According to DFT (r2SCAN), AlGa6P3As4 in Imm2 has a calculated largest eigenvalue gap in the neighborhood of the Fermi level of 1.638 eV and a calculated energy gap between occupied and unoccupied states of 1.638 eV. At the DFT-PBEsol level, the (001) surface of CaCu2In in Pmma (7.2 Å film) shows a work function Φ of 3.74 eV.